MgHg3SeTe3 [R3m], +1.6% biaxial strain in the (0001) plane, other dimensions held / DFT-HSE06 / calculated bandgap: 0.2 eV
La2Sc4InGa5 [I4/mmm] / DFT-PBEsol / calculated bandgap: 0.0 eV